Calculated properties

Crystal & Space group & System & Theory & Remark & Result & experiment \\
\hline
hexagonal gadolinium oxide & P-3m1 & - & DFT-PBE & - & length of lattice vector a 3.743 Å; lattice constant c 5.961 Å; density ρ 8.321 g/cm^3; average nearest-neighbor distance 2.326 Å & Gd2O3 (phase not stated): density = 7.41 g/cm³ (theoretical density) \\
ordered Zn0.5Hg0.5S0.75Se0.25 & Pmm2 & uniaxial [100] strain of +0.8% & DFT-PBE & - & length of lattice vector a 4.109 Å; b-axis length 8.106 Å; lattice constant c 5.831 Å; density ρ 6.045 g/cm^3; average nearest-neighbor distance 2.450 Å; minimum distance from Se to its nearest neighbors 2.481 Å & - \\
In2GaSb2Bi & Imm2 & uniaxial [001] strain of -4.5% & DFT-PBEsol & - & length of lattice vector a 4.651 Å; b-axis length 4.665 Å; lattice constant c 18.39 Å; density ρ 6.258 g/cm^3; average nearest-neighbor distance 2.761 Å; minimum distance from Ga to its nearest neighbors 2.699 Å & - \\
PbCdSeTe & R3m & pressure: 8 GPa & DFT-PBE & - & length of lattice vector a 4.195 Å; lattice constant c 20.32 Å; density ρ 8.463 g/cm^3; average nearest-neighbor distance 2.883 Å; minimum distance from Te to its nearest neighbors 2.941 Å; longest Te–X distance (X = first-shell neighbor) 3.109 Å & - \\
ordered In0.75Ga0.25Sb & P-43m & - & DFT-PBEsol & - & length of lattice vector a 6.420 Å; density ρ 5.657 g/cm^3; average nearest-neighbor distance 2.731 Å & - \\
PbSiGe2 & P3m1 & -0.8% biaxial strain in the (0001) plane & DFT-PBE & - & length of lattice vector a 4.185 Å; lattice constant c 21.34 Å; density ρ 5.857 g/cm^3; average nearest-neighbor distance 2.548 Å; minimum distance from Ge to its nearest neighbors 2.415 Å; longest Ge–X distance (X = first-shell neighbor) 2.795 Å & - \\
MgCu2SiO4 & P-3m1 & - & DFT-PBE & - & length of lattice vector a 2.956 Å; lattice constant c 11.66 Å; density ρ 4.580 g/cm^3; average nearest-neighbor distance 1.862 Å; minimum distance from Mg to its nearest neighbors 2.038 Å; longest Mg–X distance (X = first-shell neighbor) 2.038 Å & - \\
GdInOSe2 & P4/nmm & - & PBE+U & - & length of lattice vector a 4.038 Å; lattice constant c 13.60 Å & - \\
Ag2CuSn & P3m1 & pressure: 6 GPa & DFT (r2SCAN) & - & length of lattice vector a 3.002 Å; lattice constant c 26.32 Å; density ρ 9.652 g/cm^3; average nearest-neighbor distance 2.705 Å; minimum distance from Sn to its nearest neighbors 2.702 Å; longest Sn–X distance (X = first-shell neighbor) 3.018 Å & - \\
CsVSe2O6 & Cc & - & PBE+U & - & length of lattice vector a 5.535 Å; b-axis length 9.580 Å; lattice constant c 14.27 Å; angle between the a and c axes of the conventional cell 91.30 deg & - \\
TaTiSi2 & R-3m & - & DFT-PBEsol & - & length of lattice vector a 3.571 Å; lattice constant c 17.72 Å; density ρ 7.253 g/cm^3; average nearest-neighbor distance 2.526 Å; minimum distance from Ti to its nearest neighbors 2.515 Å; longest Ti–X distance (X = first-shell neighbor) 2.515 Å & - \\
Sr2NbZrO6 & P4/mmm & pressure: 5 GPa & DFT-PBEsol & - & length of lattice vector a 4.030 Å; lattice constant c 8.076 Å; density ρ 5.766 g/cm^3; average nearest-neighbor distance 2.171 Å; minimum distance from O to its nearest neighbors 1.980 Å; longest O–X distance (X = first-shell neighbor) 2.058 Å & - \\
WFeCu2Sb2 & P4mm & uniaxial [110] strain of +1.5% & DFT-PBEsol & - & length of lattice vector a 3.642 Å; lattice constant c 7.234 Å; density ρ 10.56 g/cm^3; average nearest-neighbor distance 2.563 Å; minimum distance from Cu to its nearest neighbors 2.494 Å; longest Cu–X distance (X = first-shell neighbor) 2.610 Å & - \\
CuAu-ordered silver indium selenide & - & +1.5% isotropic strain within the (110) plane & DFT-PBEsol & - & length of lattice vector a 4.190 Å; lattice constant c 6.243 Å; density ρ 5.771 g/cm^3; average nearest-neighbor distance 2.610 Å; minimum distance from Se to its nearest neighbors 2.607 Å; longest Se–X distance (X = first-shell neighbor) 2.618 Å & unstrained AgInSe2 (chalcopyrite, I-42d): density = 5.82 g/cm³ (298 K) \\
TiNb4Ru5 & P4/mmm & - & DFT (r2SCAN) & - & length of lattice vector a 3.061 Å; lattice constant c 16.54 Å; density ρ 9.908 g/cm^3; average nearest-neighbor distance 2.714 Å; minimum distance from Ti to its nearest neighbors 2.645 Å; longest Ti–X distance (X = first-shell neighbor) 2.645 Å & - \\
CsBiRe2O8 & P-3m1 & +3% isotropic strain within the (0001) plane & DFT (r2SCAN) & - & length of lattice vector a 6.092 Å; lattice constant c 8.390 Å; density ρ 5.186 g/cm^3; average nearest-neighbor distance 1.945 Å; minimum distance from O to its nearest neighbors 1.741 Å; longest O–X distance (X = first-shell neighbor) 1.795 Å & - \\
YGaAlN3 & Cm & Cm order with 57% unlike pairs & DFT-PBE & - & length of lattice vector a 5.860 Å; b-axis length 10.26 Å; lattice constant c 5.230 Å; density ρ 4.809 g/cm^3; average nearest-neighbor distance 1.982 Å & - \\
Eu4YGa15 & R-3m & - & PBE+U & - & length of lattice vector a 6.397 Å; lattice constant c 36.36 Å & - \\
Mg2Cd3ZnTe6 & C222 & - & DFT (r2SCAN) & - & length of lattice vector a 6.457 Å; b-axis length 19.37 Å; lattice constant c 6.436 Å; density ρ 5.020 g/cm^3; average nearest-neighbor distance 2.751 Å; minimum distance from Te to its nearest neighbors 2.669 Å & - \\
Al4B4N4As3P & P-6m2 & +4.5% isotropic strain within the (0001) plane & PBE+D3(BJ) & - & length of lattice vector a 6.741 Å; lattice constant c 6.459 Å; density ρ 3.024 g/cm^3; average nearest-neighbor distance 1.931 Å; minimum distance from As to its nearest neighbors 1.949 Å; longest As–X distance (X = first-shell neighbor) 1.975 Å & - \\
ordered In0.4Ga0.4Al0.2As & R3m & uniaxial [1-100] strain of +2% & DFT-PBE & - & length of lattice vector a 4.243 Å; lattice constant c 51.24 Å; density ρ 4.868 g/cm^3; average nearest-neighbor distance 2.526 Å; minimum distance from As to its nearest neighbors 2.472 Å; longest As–X distance (X = first-shell neighbor) 2.673 Å & - \\
MgCdGa & I-4m2 & - & DFT-PBEsol & doubtful & length of lattice vector a 4.823 Å; lattice constant c 5.871 Å; average of the 6 shortest interatomic distances from the Ga site 2.860 Å & - \\
ordered Mg0.5Zn0.5WO4 & P2 & uniaxial [001] strain of -1% & DFT-PBEsol & - & length of lattice vector a 4.699 Å; b-axis length 5.716 Å; lattice constant c 4.881 Å; density ρ 7.415 g/cm^3; average nearest-neighbor distance 1.878 Å; minimum distance from Mg to its nearest neighbors 2.053 Å & - \\
ordered MoS1.5Se0.5 & P3m1 & - & PBE+D3(BJ) & - & length of lattice vector a 3.180 Å; lattice constant c 12.24 Å; density ρ 5.684 g/cm^3; average nearest-neighbor distance 2.422 Å; minimum distance from S to its nearest neighbors 2.397 Å; longest S–X distance (X = first-shell neighbor) 2.407 Å & - \\
NbZr3O8 & P-4m2 & -1% isotropic strain within the (001) plane & DFT-PBEsol & - & length of lattice vector a 3.537 Å; lattice constant c 10.29 Å; density ρ 6.381 g/cm^3; average nearest-neighbor distance 2.057 Å; minimum distance from O to its nearest neighbors 2.034 Å; longest O–X distance (X = first-shell neighbor) 2.606 Å & - \\
Au5Cu3Sn8 & P2/m & -1% uniaxial strain along [001] & DFT-PBEsol & - & length of lattice vector a 7.485 Å; b-axis length 4.224 Å; lattice constant c 10.52 Å; density ρ 10.61 g/cm^3; average nearest-neighbor distance 2.671 Å; minimum distance from Au to its nearest neighbors 2.532 Å & - \\
strontium cerate (SrCeO3) & P3m1 & +0.8% isotropic strain within the (0001) plane & DFT-PBE & - & length of lattice vector a 3.893 Å; lattice constant c 6.032 Å; density ρ 5.785 g/cm^3; average nearest-neighbor distance 2.313 Å; minimum distance from Sr to its nearest neighbors 2.422 Å; longest Sr–X distance (X = first-shell neighbor) 2.837 Å & unstrained SrCeO3 (orthorhombic perovskite, Pnma): density = 5.81 g/cm³ (298 K, theoretical density from lattice parameters, X-ray diffraction) \\
2H-silicon & - & - & DFT-PBE & - & length of lattice vector a 3.856 Å; lattice constant c 6.371 Å; density ρ 2.275 g/cm^3; average nearest-neighbor distance 2.366 Å & a = 3.8, c = 6.28 Å (Si(IV), hexagonal hP4, 293 K, metastable phase); Si (cubic, Fd-3m): density = 2.33 g/cm³ (298 K) \\
ordered Ge1.5Si1.5N4 & C2 & - & DFT (LDA) & - & length of lattice vector a 9.316 Å; b-axis length 6.602 Å; lattice constant c 6.542 Å; density ρ 4.791 g/cm^3; average nearest-neighbor distance 1.754 Å; angle between the a and c axes of the conventional cell 134.5 deg & - \\
Ba3CoGe5O14 & P321 & - & PBE+U & - & length of lattice vector a 8.598 Å; lattice constant c 5.370 Å & - \\
Zr3TiNb2N6 & Pm & - & DFT-PBE & - & length of lattice vector a 5.497 Å; b-axis length 3.165 Å; lattice constant c 7.791 Å; density ρ 7.246 g/cm^3; average nearest-neighbor distance 2.197 Å; angle between the a and c axes of the conventional cell 90.42 deg & - \\
CoNi3Si4 & Pm & +1.5% isotropic strain within the (010) plane & DFT-PBEsol & - & length of lattice vector a 5.236 Å; b-axis length 3.137 Å; lattice constant c 5.723 Å; density ρ 6.137 g/cm^3; average nearest-neighbor distance 2.263 Å; minimum distance from Co to its nearest neighbors 2.250 Å & - \\